Computed values

compound, space group, case, method, remark, result
Si dangling bond back-bonded to two O atoms and one Si atom near the SiO₂/Si₀.₇₅Ge₀.₂₅(110) interface (Si₀.₇₅Ge₀.₂₅ strained to Si), -, "1.4 Å into the amorphous SiO2 from interface 1, total charge +1, reaction: Si-H + H on an anion → bare Si + H2", r2SCAN, one path at one site in one model; the same calculation in HSE06 missed its lab check, "initial state energy (EIS) with respect to the isolated neutral DB, gaseous H₂ and a hole at the Si₀.₇₅Ge₀.₂₅ valence band edge -0.14 eV; E_saddle w.r.t. isolated dangling bond (q = 0) + H₂(g) + hole at the Si₀.₇₅Ge₀.₂₅ VB edge 0.19 eV; energy of the reaction end point, taking the isolated charge-neutral dangling bond plus H₂(g) plus a hole at the Si₀.₇₅Ge₀.₂₅ VBM as zero -0.12 eV"
H-loss channel forming Ru(CO)₄⁻ in DEA to gaseous RuH(CO)₄, -, -, B2GP-PLYP-D3(BJ)//ωB97X-D3(BJ), not checked against measurements, thermochemical reaction threshold ΔE(0 K) 0.16 eV
GaInO₄Zn, "R3m, no. 160", "B-on-Zn substitution, ordered approximant, +1 charged defect, excl. free-carrier scattering, directional avg.", PBEsol (partly with r2SCAN force constants) + T-matrix and Boltzmann transport, "the same calculation in r2SCAN missed its lab check on dopants that give free carriers; the defect's scattering is probably a little low; the real, disordered material conducts heat much less well", "lattice thermal conductivity (LTC) with 1 × 10^17 defects/cm^3 at T = 300 K 23.2 W/(m·K); lattice thermal conductivity (LTC) with 1 × 10^18 defects/cm^3 at T = 300 K 23.1 W/(m·K); κL at 300 K with 1 × 10¹⁹ defects/cm³ 22.5 W/(m·K); κL at 300 K with 1 × 10²⁰ defects/cm³ 18.6 W/(m·K); lattice thermal conductivity κL (300 K, 1e21 defects/cm³) 11.2 W/(m·K)"
Re2Al, I4/mmm, Re vacancy, r2SCAN, "not checked against measurements; the path's top is no true saddle, so the barrier is a little low", "saddle-point volume minus initial-state volume for a jump along c 1.4 Å^3; Vineyard prefactor of the jump rate, c-axis hop 88 THz; magnitude of the imaginary frequency at the saddle point along c 2.0 THz"
a-SiCN:H with 21 at.% H (modeled as Si₄₆N₃₂C₂₆H₂₈), -, "one Ar atom, migration bottleneck in a single cell, within a ring of 6 Si, 3 C and 3 N, nearest atom of the unperturbed glass 1.29 Å from the center, Ar–H the shortest contact at 1.98 Å", rev-vdW-DF2 on r2SCAN+rVV10 geometries, not checked against measurements; the glass is a bond-switching model, "permeation barrier (highest point on the lowest-barrier path through the glass, relative to the free gas) 4.77 eV; Ea for diffusion (highest transition state on the easiest route through the glass vs. the most stable site) 5.07 eV"
amorphous ZrO2 on amorphous Al2O3, -, "interstitial H (charge +1; 2.2 Å into the amorphous Al2O3 from the interface; nearest its centre are H at 0.0 Å, O at 1.0 Å and O at 1.6 Å) in a stack", PBEsol on HSE06 geometries, atoms' shifts narrowly missed their lab check; one small model of the interface; includes a wider rearrangement of the stack, "initial-state O 1s binding energy shift due to the defect, for a single atom 2.8 Å from the defect centre 0.10 eV; initial-state Al 2p binding energy shift due to the defect, for a single atom 2.9 Å from the defect centre 0.11 eV; initial-state O 1s binding energy shift due to the defect, for a single atom 2.9 Å from the defect centre 0.18 eV; defect-induced ΔEB(O 1s) (initial state, averaged over 2 atoms 3.0 Å from the defect center) 0.20 eV; initial-state Zr 3d binding energy shift due to the defect, for a single atom 3.1 Å from the defect centre 0.35 eV; initial-state O 1s binding energy shift due to the defect, for a single atom 3.2 Å from the defect centre 0.01 eV"
m-HfO₂, -, "C-on-O substitution, charge +1, spin 1/2, on the O site with 3 Hf at a mean 2.08 Å, about C1 symmetry, nucleus: Hf with 7 O at 2.05 to 2.24 Å, 3.03 Å from the atom with the most spin", DD-PBE0 on HSE06 geometries, -, atomic spin population (Voronoi partitioning) 0.009 electrons
"ionizing electron–Hf(NCO)₃ collision in the gas phase that yields the Hf(NCO)₂ cation, a neutral NCO fragment and 2 free electrons", -, -, PBE0-D3(BJ)//ωB97X-D3(BJ), not checked against measurements, thermochemical reaction threshold ΔE(0 K) 12.33 eV
gas-phase dissociation MgMe(NH2)⁺ → MgMe⁺ + NH2, -, -, ωB97M-V//ωB97X-D3(BJ), not checked against measurements, dissociation energy D_0 1.80 eV
2H-S₂W, -, "H interstitial, 2H phase, experimental lattice parameters, -1 charge state, Cs symmetry", r2SCAN, -, hydrogen–sulfur bond distance in the defect center 1.478 Å; net μ_spin 0 μ_B
Cl substitution for Si at the (110) TB in MnP-type NiSi, -, solute coverage of one atom per 0.68 nm², RPBE, not checked against measurements; the fracture surfaces are metastable, "Δ(2γ_int) per solute atom in the Rice-Wang model, solute in the as-cleaved position (negative = embrittling) -2.89 eV"
amorphous Si₃N₄ with surface densities of 4.3 NH₂ and 4.3 NH per nm², -, "reaction N-H* + HfCp2Me2 → N-Hf(C5H5)Me2* + CpH (HfCp2Me2 = bis(cyclopentadienyl)dimethylhafnium), A = 1.16 nm² per cell", ωB97M-V//r2SCAN+rVV10, not checked against measurements; its edge-sharing tetrahedra may be unusually reactive; one patch of a glass that a learned potential made; the slab has a lower form, reaction energy from the separated reactants to the adsorbed products 0.03 eV; reaction energy between isolated reactants and isolated products 0.47 eV; energy required to desorb the gaseous product 0.44 eV
third transition state in the aqueous cleavage of the Si-O bond of Si(OH)3-OAl(OH)3⁻ (a cluster model of a silicate of Al) by OH⁻, -, "3 further explicit waters, etchant at 1 mol/L, associative path; at this point: Si-O breaks", B3LYP-D4/C-PCM, continuum solvation is poor at so high a charge, Si–O(leaving group) distance 2.221 Å; modulus of the imaginary frequency ωi 119 cm⁻¹
clean Ru(0001) surface, -, "C atom (in C2H5Zn; bonded to 3 H and C) of the adsorbed product of the step ZnEt2 → ZnEt* + Et*, surface coverage 0.99 nm⁻²", r2SCAN on r2SCAN+rVV10 geometries, the product may have lower forms, Q_Bader of C (ground state) 0.01 e
As₂Se₃, "C2/m, no. 12", "F-on-Se substitution, 4i site, CN = 3 (As), mean d = 2.64 Å", HSE06, -, "closest fluorine–arsenic distance, charge state +1 1.79 Å; distance of the F atom from the lattice site, charge +1 0.87 Å; closest fluorine–arsenic distance, charge state -1 1.80 Å; distance of the F atom from the lattice site, charge -1 1.01 Å"
α-GeSe, -, Ru interstitial, DD-RSH-CAM, -, "closest ruthenium–germanium distance, charge state +2 2.36 Å; closest ruthenium–germanium distance, charge state +1 2.38 Å; closest ruthenium–germanium distance, charge state 0 2.39 Å; closest ruthenium–germanium distance, charge state -1 2.37 Å; closest ruthenium–germanium distance, charge state -2 2.36 Å"
bare RuAl (110) substrate, -, "surface Ru atom (bonded to 6 Al and 4 Ru, and to C and O of the adsorbate; 0.1 Å above the adsorbate-free surface's top heavy atom) beside intact adsorbed CF3COOH, surface coverage 1.00 nm⁻²", RPBE ΔSCF on r2SCAN+rVV10 geometries, "its lab check passed, but had no case like this", Ru 3d5/2 core-level shift with respect to the substrate line 0.50 eV
t-O₂Zr, -, Co interstitial, r2SCAN with HSE06 band edges, a lower state may be missing; less sure for a partly filled d or f shell; an unsure finite-size correction; the host's gap may be too narrow, charge-state transition level (+6/+5) referenced to the VBM 1.29 eV; charge-state transition level (+6/+5) under the CBM 4.42 eV
low-cristobalite SiO₂(101) (single-silanol coverage: 4.9 nm⁻²), -, "band of the antisymmetric Hf-O stretch of O bonded to C and Hf (one mode per cell) at the reacting site after the step O-H* + Hf(OMe)4 → O-Hf(OMe)3* + MeOH, in-plane cell area of 1.6 nm²", PBEsol, "such values missed their lab check in r2SCAN+rVV10; the product may have lower forms; less sure, as it couples to atoms that were held", harmonic vibrational wavenumber ν̃ 460 cm⁻¹
Ru-site vacancy at the Ru/Si-terminated surface of the CsCl-type RuSi(110) slab, -, unreconstructed surface, RPBE, not checked against measurements, "E_form^eff (T = 300 °C, vs. bulk crystal at exact stoichiometry) 0.27 eV"
zincblende AsGa, "F4̄3m, no. 216", "As vacancy, charge +3, atom: Ga with 3 As at 2.39 Å, 3.0 Å from the defect", HSE06 ΔSCF on r2SCAN geometries, "such values missed their lab check, which had only other elements; one k-point can split like atoms by about 0.3 eV", Ga 2p core-level binding energy shift from the defect-free crystal 1.28 eV
gas-phase dissociative electron attachment e⁻ + ZrCl4(NCMe) → ZrCl3(NCMe) + Cl⁻, -, NCMe: acetonitrile, PBE0-D3(BJ)//ωB97X-D3(BJ), not checked against measurements, thermochemical reaction threshold ΔE(0 K) 1.06 eV
gas-phase reaction PEtCl2 → PCl2 + Et, -, -, ωB97M(2)//PBE0-D3(BJ), -, BDE at 298 K 293.8 kJ mol⁻¹
wurtzite GaN, P63mc, "Cu on Ga's site, net spin 2 μB at charge 0 and 1 μB at charge -1", DD-r2SCAN, "such barriers missed their lab check, and real ones can be far lower", electron capture barrier from Marcus theory (initial charge state 0) 2.18 eV; Marcus barrier for hole capture in charge state -1 0.37 eV